Simulation summary

At the PET-OMat-S (machine-learned potential) level, ordered VGe<sub>0.5</sub>Sn<sub>0.5</sub> (P3m1) shows a lowest zone-center optical phonon frequency (negative if imaginary) of 142.5 cm⁻¹.